{"compound": "Si: the Si(001) surface with 2 N, 1 O and 1 H added, and 1 Si removed, structure a4f394", "method": "PBEsol", "total energy change from the initial state [eV]": -1.42}
{"compound": "HfO2: the (−111) surface of monoclinic HfO2 with 1 O and 4 H added, structure 3f4ec0", "method": "PBEsol", "total energy change from the initial state [eV]": -2.29}